Calculated properties

BaNa$_{4}$O$_{3}$ (R-3), element: Na, temperature: 600, vacancies: 2; PET-MAD corrected by r²SCAN, by classical dynamics; log₁₀ D*(Na) (value or upper bound, 600 K, 2% Na vacancies, MD with a DFT-corrected MLIP) -6.03 cm²/s; base-10 logarithm of the partial ionic conductivity of sodium at 600 K with 2% of Na sites unoccupied (value or upper bound) -0.80 log₁₀ of S/cm